1. BeNaP in P$\bar{6}$m2, No. 187: GGA-PBEsol hole mass (harmonic mean over directions) 0.590 m_e, shear modulus (Hill average) 35.09 GPa, Young's modulus (Hill average) 86.36 GPa, elastic constant C11 178.1 GPa, elastic constant C12 41.17 GPa
2. AlF$_{6}$Ir in R$\bar{3}$, No. 148: SCAN+rVV10 computed smallest direct gap 2.912 eV
3. AlCuSTe in I2$_{1}$2$_{1}$2$_{1}$, No. 24: HSE06 hybrid DFT computed band gap 1.77 eV
4. ordered Mg$_{0.5}$Zn$_{0.5}$O in P6$_{3}$mc, No. 186, 1.5 GPa: TPSSh computed band gap 2.70 eV [measured: Mg0.5Zn0.5O (alloy): band gap 4.5 eV (film, metastable solid solution)]
5. RhSc$_{2}$Zn in P4/mmm, No. 123: GGA-PBEsol volume 17.1 Å³ per atom
6. Fe$_{3}$PbSn$_{2}$ in P6/mmm, No. 191: WC (remark: not the ground state) density of states within about 0.2 eV of the Fermi level 0.733 states/eV per atom, spin polarisation near the Fermi level -19.16 %, largest spin moment on one atom 2.212 μB
7. Cs$_{2}$I$_{4}$Mg in I4/mmm, No. 139: BLYP energy of formation -1.44 eV per atom
8. AgGeInSTe$_{3}$ in P1, No. 1: GGA-PBEsol bulk modulus 26 GPa